First-principles data

| Formula | Symmetry | System | Theory | Remark | Result |
|---|---|---|---|---|---|
| Ti-site Nb in amorphous Ti38B25N37 | - | unweighted average over sites | r²SCAN | not checked against measurements; a learned potential made the glass | substitution energy relative to bulk Nb and bulk Ti 1.16 eV |
| Si2H6 adsorbed on a free monolayer of h-BN | - | coverage 0.74 per nm², intact | r²SCAN+rVV10 | some Bader basins are ill defined | Bader charge on the adsorbate (net, positive for electron loss) 0.00 e |
| hydrolytic scission of the Si–O linkage of Si(NH2)2(OH)-OSiH3, a molecular model of silicon oxynitride, facilitated by NH3 in aqueous medium | - | 3 additional explicit water molecules, 1 M etchant, associative mechanism | ωB97M-V/SMD//B3LYP-D4 | this method missed its lab check | Eel(reactant complex) − Eel(separated reactants) -41.7 kJ/mol; electronic energy of the first saddle point (Si–O bond making with H transfer) relative to the separated-reactant asymptote -10.9 kJ/mol; electronic energy of INT1 (adduct) relative to the isolated reactants -56.2 kJ/mol; second-step (H transfer) transition-state electronic energy relative to the reactants at infinite separation -32.4 kJ/mol; Eel(INT2, adduct) − Eel(separated reactants) -80.9 kJ/mol; ΔE_elec of the third TS (2 H transfers) relative to the isolated reactants -27.8 kJ/mol |
| Ti substituting for Sc at the coincidence interface of Al3Sc(111) with Ti(0001) | - | one solute atom per 0.87 nm², matched at 1:4 surface cells, rotated by 0°, Ti strained by -1.6% and -1.6% | PBEsol | the same calculation in r2SCAN missed its lab check; an idealized interface, with no sites tried inside the Ti; the conductor would break within itself first | ΔW_sep per solute atom (Rice-Wang), solute on the Al3Sc fracture surface, negative for embrittlement 0.09 eV |
| amorphous In-Ga-Zn oxide (In:Ga:Zn = 4:1:1) | - | O atom (bonded to 3 In at 2.09 to 2.11 Å), defect-free, quenched sample 5 | LAK on r²SCAN geometries | such values missed their lab check; a learned potential made the glass | nuclear quadrupole coupling constant C_Q of ¹⁷O 4.15 MHz |
| alpha-cristobalite SiO2 (101) surface, single silanol coverage 4.9 /nm² | - | reaction O-Cu(acac)* + N2H4 → O-Cu(NHNH2)* + Hacac (co-reactant's ligand exchange; following O-H* + Cu(acac)2 → O-Cu(acac)* + Hacac; the grafted Cu is bonded to one O of the surface), 1.63 nm² slab cell | transition-state theory on HSE06-D3(BJ)//r²SCAN+rVV10 with a ωB97M-V cluster correction | r2SCAN+rVV10 missed its lab check on barriers; the products lie above the transition state | log10 of the number of barrier crossings per second per free site from the gas at 1 Torr, 300 °C -4.0; log10 of the number of barrier crossings per second per free site from the gas at 1 Torr, 400 °C -3.2; log k (base 10, s⁻¹) referenced to the adsorbed state, T = 100 °C -12.7; log k (base 10, s⁻¹) referenced to the adsorbed state, T = 200 °C -7.3; log k (base 10, s⁻¹) referenced to the adsorbed state, T = 300 °C -3.7; log k (base 10, s⁻¹) referenced to the adsorbed state, T = 400 °C -1.2 |
| bulk NiF2 | P42/mnm | etch reaction NiF2(s) + 2 HCOOH(g) → Ni(HCOO)2(g) + 2 HF(g) | rev-vdW-DF2//r²SCAN+rVV10 | only r2SCAN+rVV10 has a lab check's verdict; another spin state is close in energy | overall reaction energy per removed atom 2.00 eV |
| niobium metal | Im-3m | Li replacing Nb at the coherent twin interface with (112) twin plane, with an in-plane translation away from the ideal structure | r²SCAN | - | Q_Bader(Li), site nearest the fault plane 0.82 e; dNN(Li), site closest to fault plane 2.803 Å; net atomic charge of Li from Bader analysis, far from the fault 0.82 e; Li nearest-neighbour distance far from the fault plane 2.849 Å; relaxation volume at a bulk-like site far from the fault plane -3.1 Å3 |
| orthorhombic (Pca2_1) Hf0.5Zr0.5O2(001) ferroelectric capacitor with Mo(110) electrodes at zero bias | - | 8 cation planes thick, ordered alloy, bcc Mo strained to fit the film, single domain, polarization counted from cubic fluorite, with Sn in place of all the outermost cations at its top interface, polarized away from the top interface, planes counted from the interface that the polarization points away from | r²SCAN+rVV10 | not checked against measurements; an interface reacted | DOS(EF) of cation plane 1 0.063 per eV per cation; DOS(EF) of cation plane 2 0.0053 per eV per cation; DOS(EF) of cation plane 3 0.00055 per eV per cation; DOS(EF) of cation plane 4 5.1e-05 per eV per cation; DOS(EF) of cation plane 5 4.3e-05 per eV per cation; DOS(EF) of cation plane 6 0.00057 per eV per cation |
| conversion of adsorbed CHCHCHCHCC and adsorbed oxygen into adsorbed CCHCHCHCC and adsorbed OH on Rh(100) | - | - | optB88-vdW//rev-vdW-DF2 | not checked against measurements | energy of reaction with all species adsorbed separately -0.13 eV |
| Ga-Zn-O in the amorphous phase (Ga:Zn at. ratio 2:1) | - | Ga atom (with a share of the trapped electrons; neighbours O at 1.87, 1.94 and 1.95 Å; nearest metal Zn at 2.33 Å; 5.92 Å from the defect) at interstitial H (charge -1; as a hydroxyl; nearest metals Zn at 2.3 Å, Ga at 2.4 Å, Zn at 2.9 Å, Ga at 2.9 Å and Ga at 3.1 Å) | r²SCAN ΔSCF | not checked against measurements; a learned potential made the glass; metals trap two of the electrons; includes a lasting rearrangement of the glass; without the cell's charged background, about 0.2 eV higher per unit of positive charge | Ga 2p core-level shift (CLS) from the mean Ga binding energy in the pristine film -0.99 eV |
| tantalum disilicide | P6_222 | bound Cl–vacancy pair, with the vacancy on the Si site,, Cl with 5 Ta and 7 Si neighbors | r²SCAN+rVV10 on rescaled r²SCAN geometries | not checked against measurements | vacancy trapping energy of interstitial chlorine neglecting zero-point energy (positive when trapping is favorable) 5.88 eV; vacancy trap binding energy for the chlorine interstitial (attraction positive, r2SCAN ZPVE included) 5.89 eV |
| initially unpassivated silver (111) surface with sulfur adsorbed to an areal density of 1.2 atoms/nm² | - | removal of one surface atom as Ag(g), lateral cell area of 0.86 nm² | rev-vdW-DF2//r²SCAN+rVV10 | not checked against measurements; an upper bound | minimum removal energy over the sites sampled, any ligands coming from the surface 3.01 eV |
| Si0.5Ge0.5 (100) (2×1) dimer-reconstructed surface, one H per dimer atom, with 6.5 extra O/nm² | - | recoil ejection of SiH from the surface, 1.22 nm² cell, 0 K, initial velocity along the outward normal given to the whole SiH unit, which is anchored by 3 Si-O bonds and whose Si sits 1.21 Å below the top atom | RPBE on r²SCAN geometries | not checked against measurements | energy required to fully detach neutral SiH without re-optimisation of either fragment 12.73 eV |
| the aqueous cleavage of the Si-O bond of Si(NH2)3-OSiH3 (a cluster model of silicon oxynitride) by two HF | - | 3 further explicit waters, etchant at 1 mol/L, its parts already together, associative path | LC-ωPBE-D3(BJ)/SMD//B3LYP-D4 | this method missed its lab check; the change with temperature is unreliable; probably overstates the barrier, as another protonated group would leave first | log10 of the Eyring rate constant per bond (s⁻¹) at 80 °C and 1 M preassociated etchant 1.2 |
| amorphous In-Ga oxide (In:Ga = 1:5) | - | O atom (bonded to 1 In and 2 Ga; 2.82 Å from the defect) at an O vacancy (charge +2; the missing O was bonded to 1 In and 2 Ga; nearest metals Ga at 2.5 Å, In at 2.7 Å, In at 3.4 Å, Ga at 3.6 Å and Ga at 3.7 Å) | r²SCAN | not checked against measurements; a learned potential made the glass; includes a lasting rearrangement of the glass; without the cell's charged background, about 0.2 eV higher per unit of positive charge; with the core hole its sign may differ | initial-state chemical shift of the O 1s binding energy from its mean in the defect-free film -0.06 eV; initial-state O 1s core-level binding energy shift relative to the same atom in the defect-free structure -0.31 eV |
| gas-phase protolysis TaH2Cp2Cl + HCl → TaHCp2Cl2 + H2 | - | - | transition-state theory with Eckart tunneling on PW6B95-D3(BJ)//ωB97X-D3(BJ) | the same calculation in ωB97M-V missed its lab check on rates | log10 of the bimolecular rate constant in cm³/(molecule·s) at 100 °C (high-pressure limit) -20.3; log10 of the bimolecular rate constant in cm³/(molecule·s) at 200 °C (high-pressure limit) -18.8; log10 of the bimolecular rate constant in cm³/(molecule·s) at 300 °C (high-pressure limit) -17.8; log10 of the bimolecular rate constant in cm³/(molecule·s) at 400 °C (high-pressure limit) -17.1 |
| rhenium | P6_3/mmc | free-standing [2-1-10] nanowire (d = 0.45 nm), 3 atoms/cell | r²SCAN | this method missed its lab check on elements' work functions; magnetic here, unlike the bulk, perhaps spuriously | electron work function 4.51 eV |
| In-Zn-O in the amorphous phase (In:Zn at. ratio 1:1) | - | In atom (bonded to 6 O; 3.31 Å from the defect) at interstitial H (charge -1; as a hydroxyl; nearest metals Zn at 2.3 Å, Zn at 2.5 Å, In at 2.8 Å, Zn at 3.3 Å and In at 3.3 Å) | HSE06 on r²SCAN geometries | such values missed their lab check, which had only other elements; a learned potential made the glass; it may ionize in a larger cell; metals trap two of the electrons, and in HSE06 such forms are almost never as stable as charge +1 | ¹¹⁵In quadrupolar coupling constant C_Q -89 MHz |
| the gas-phase ligand exchange WH2(O)F2 + SiH4 → WH3(O)F + SiH3F | - | - | PBE0-D3(BJ)//ωB97X-D3(BJ) (ωB97X-V for some structures) | not checked against measurements | enthalpy barrier at 298 K with respect to the free reactants on the singlet potential energy surface 32.6 kJ/mol |
| diamond (carbon) | - | arsenic-carbon pair (As_C–C_i), charge +2, spin 1/2, about Cs symmetry, nucleus: C with 3 C at 1.31 to 1.40 Å, part of the defect, 1.31 Å from the atom with the most spin | PBEsol on HSE06 geometries | - | ¹³C Fermi contact term a -18.2 MHz; b(¹³C) (where A∥ = a + 2b) -2.06 MHz; spin-up minus spin-down electron count in the atom's Voronoi cell 0.007 electrons |
| amorphous In-Ga oxide (In:Ga = 2:1) | - | O atom (bonded to 2 In and 2 Ga; 3.44 Å from the defect) at an O vacancy holding one H (charge -1; as H on metal; the missing O was bonded to 3 In and 1 Ga; nearest metals In at 1.9 Å, Ga at 2.1 Å, In at 2.1 Å, In at 2.6 Å and In at 3.3 Å) | LAK on r²SCAN geometries | such values missed their lab check; a learned potential made the glass; the structure isn't a minimum in HSE06; it may ionize in a larger cell; metals trap two of the electrons, and in HSE06 such forms are almost never as stable as charge +1 | nuclear quadrupole coupling constant C_Q of ¹⁷O 4.80 MHz |
| orthorhombic (Pca2_1) Hf0.5Zr0.5O2(001) ferroelectric capacitor with W(110) electrodes at zero bias | - | 8 cation planes thick, ordered alloy, bcc W strained to fit the film, single domain, polarization counted from cubic fluorite, with Sn in place of all the outermost cations at its top interface, at the top electrode | PBEsol on r²SCAN+rVV10 geometries | the same calculation in r2SCAN+rVV10 missed its lab check; an interface reacted; includes any change in the interface's bonding | ferroelectric modulation of the electron barrier height (polarisation away from minus towards the electrode) -0.10 eV |
| GaAs | F-43m | Au on Ga's site at the perfect screw dislocation, Burgers vector 1/2⟨110⟩, line along ⟨110⟩, core structure: glide set, reconstructed with a double period, one defect per 16.0 Å of line | r²SCAN | this method missed its lab check in Si | segregation energy to the dislocation with EF at VBM + 0.14 eV, sign chosen so that positive means attraction 1.30 eV; segregation energy to the dislocation with EF at VBM + 0.79 eV, sign chosen so that positive means attraction 0.82 eV |
| molybdenum | Im-3m | Ar solute substituting for Mo at the 71° mixed dislocation with Burgers vector 1/2⟨111⟩, dislocation with b = 1/2⟨111⟩ lying along ⟨111⟩ in the (110) slip plane, defect–image distance 8.1 Å along the line | PBEsol | - | nearest-neighbor distance of Ar at the dislocation core 2.55 Å; Löwdin charge on Ar at the dislocation core 0.35 e; lowest-energy site to core center distance 2.1 Å; excess Voronoi cell volume at its preferred segregation site in the solute-free core 12.4 % |
| the transition state in the aqueous cleavage of the Ti-O bond of Ti(OH)3-OTi(OH)3 (a cluster model of TiO2) by acid hydrolysis with H3O⁺ | - | no further explicit waters, etchant at 1 mol/L, hydrolysis; at this point: Ti-O breaks and H transfer | B3LYP-D4/C-PCM | - | internuclear distance of the scissile Ti–O bond to the leaving group 2.959 Å; magnitude of the imaginary frequency ν‡ 52 cm^-1 |
| In_5 cluster supported on a MoSe2 monolayer | - | unreacted with the surface | r²SCAN+rVV10 | this method missed its lab check; a larger cell may hold a lower, longer shape; the program warned about an electronic state | ΔE(upright or heaped − flat-lying) 0.12 eV |
| amorphous InGaZnO4 bearing 6.9 OH groups per square nanometer | - | C atom (in C8H20N2OTa; bonded to 2 H, N and C; one of 2 alike) of the adsorbed product of the step O-Ta(NtBu)(NEt2)2* + H2O → O-Ta(NtBu)(NEt2)(OH)* + HNEt2 (earlier: Ta(NtBu)(NEt2)3 binds at O-H and loses NEt2 as HNEt2), coverage 0.86 × 10¹⁴ cm⁻² | HSE06 ΔSCF on r²SCAN+rVV10 geometries | its lab check passed, but had no case like this; one small patch, and a learned potential made the glass; the surface is metastable, as it has a lower form; the product may have lower forms | binding energy Eb of the carbon 1s level with respect to the vacuum level of the surface without adsorbates (calibrated to one measured line) 289.74 eV |
| Ni(CH2CHCH2)Cp adsorbed on Ni-terminated δ-Ni2Si(100) (axes b < a < c) precovered with 4.8 I per nm² | - | simulation cell of 1.05 nm² in the surface plane | RPBE//rev-vdW-DF2 | the same calculation in rev-vdW-DF2 missed its lab check on clean surfaces | formation energy with respect to gas-phase allyl(cyclopentadienyl)nickel 0.63 eV |
| ruthenium metal | P6_3/mmc | Ta_Ru-N_i pair, 96-atom host supercell | PBEsol on rescaled r²SCAN geometries | not checked against measurements; only an order of magnitude, with no vibrational entropy | log₁₀ Keq for the pairing reaction X + Y ⇌ XY at 100 °C (dilute limit, concentrations normalized per host atom) 8.4; log₁₀ Keq for the pairing reaction X + Y ⇌ XY at 400 °C (dilute limit, concentrations normalized per host atom) 5.0 |
| In-Ga-O in the amorphous phase (In:Ga at. ratio 1:2) | - | O atom (bonded to 3 In; 3.49 Å from the defect) at interstitial H (charge -1; as H on metal; nearest metals In at 1.8 Å, In at 1.9 Å, Ga at 2.6 Å, Ga at 3.0 Å and Ga at 3.1 Å) | LAK on r²SCAN geometries | such values missed their lab check; a learned potential made the glass; usually not the lowest form at this charge; includes a lasting rearrangement of the glass | nuclear quadrupole coupling constant C_Q of ¹⁷O 2.60 MHz |
| gaseous MoF2Cl2 | - | name: dichlorodifluoromolybdenum | G0W0@ωB97X-D3(BJ)//ωB97X-D3(BJ) | not checked against measurements | EB of occupied level 1 (numbered from the HOMO, degenerate levels grouped) 9.6 eV; EB of occupied level 2 (numbered from the HOMO, degenerate levels grouped) 12.1 eV; EB of occupied level 3 (numbered from the HOMO, degenerate levels grouped) 12.5 eV; EB of occupied level 4 (numbered from the HOMO, degenerate levels grouped) 12.6 eV; EB of occupied level 5 (numbered from the HOMO, degenerate levels grouped) 12.9 eV; EB of occupied level 6 (numbered from the HOMO, degenerate levels grouped) 13.0 eV |